Crystal  Symmetry  Theory  Result
orthorhombic ScI2Br  Immm  r²SCAN+rVV10  formation energy from the elements -1.5 eV per atom
triclinic C26H48Cl2P2Pd  P1  r²SCAN+rVV10  mean Bader basin volume V_Bader of Pd 20.4 Å3; mean Bader basin volume V_Bader of C 8.5 Å3; mean Bader basin volume V_Bader of P 9.5 Å3; mean Bader basin volume V_Bader of H 6.7 Å3; mean Bader basin volume V_Bader of Cl 32.1 Å3
orthorhombic AgRb2I3  Pnma  r²SCAN+rVV10 shifted to the HSE06 gap  threshold energy for direct absorption of 1 per micrometer 3.79 eV; calculated absorption onset relative to the band gap 0.05 eV; threshold energy for direct absorption of 10 per micrometer 4.42 eV; α at 589 nm (direct transitions only) 0.00 per μm; η_max of an ideal 0.5 μm thick solar cell (direct transitions only) 0.3 %
BaAu5  P6/mmm  r2SCAN  plasma frequency ωp 5.55 eV; root-mean-square Fermi velocity 7.21 ×10⁵ m/s; ρ0λ product 13.5 ×10⁻¹⁶ Ω m²; smallest intraband plasma frequency 4.55 eV; maximum plasma frequency 7.15 eV; resistivity × MFP along the best axis 9.18 ×10⁻¹⁶ Ω m²
monoclinic La8As3P4  C2/m  r²SCAN+rVV10  number of interstitial electrons per formula unit 0.22
orthorhombic AlPdSm  Pnma  r2SCAN  ε″ (interband, 0.5 eV) 43; ε″ (interband, 0.75 eV) 43; ε″ (interband, 1 eV) 41; ε″ (interband, 1.25 eV) 37; ε″ (interband, 1.5 eV) 31; ε″ (interband, 2 eV) 18
Sc3NiPt2  P-3m1  r2SCAN  modulus of rigidity 44.0 GPa; modulus of elasticity 119 GPa; Poisson's ratio 0.36; calculated density 9.46 g/cm^3; K 138 GPa; elastic anisotropy (universal index) 0.27
C5H9NO3  P21/c  r²SCAN+rVV10  avg. Bader charge (C) 0.68 e; avg. Bader charge (H) 0.16 e; avg. Bader charge (O) -1.21 e; avg. Bader charge (N) -1.26 e
orthorhombic Zn3AgBa2  Fmmm  r2SCAN  unscreened Drude plasma energy 3.94 eV; lowest principal unscreened plasma frequency 3.62 eV; lowest plasmon excitation energy 8.51 eV; LSPR quality factor −ε′/ε″ (λ = 633 nm) 1.2; fraction of incident sunlight absorbed by an opaque specimen 31 %; daylight transmittance of a 10 nm film 46 %
Zr4SnN2S  P-6m2  r2SCAN  volume 16 A^3/atom
tetragonal GaZn3Ag4Ca2  P-4m2  r2SCAN  4d orbital population per Ag atom (occupied states) 9.8; DOS-weighted average of E − EF over occupied Ag 4d states -5.25 eV; 3d orbital population per Zn atom (occupied states) 10; DOS-weighted average of E − EF over occupied Zn 3d states -7.56 eV; 4s orbital population per Ga atom (occupied states) 1.6; DOS-weighted average of E − EF over occupied Ga 4s states -6.17 eV
tetragonal PdRuHf2Sb2  I-42d  r2SCAN  volume 21 A^3/atom
rhombohedral C12H18MoN6O3  R-3  r²SCAN+rVV10  K0 17 GPa
orthorhombic C2H3N5O2  P212121  HSE06  calculated energy band gap 5.0 eV
monoclinic HgRb2O  Cm  r²SCAN+rVV10  conduction-band effective mass 1.00 m0
triclinic C7H6Cl2O3S  P-1  r²SCAN+rVV10  conduction-band effective mass 9.90 m0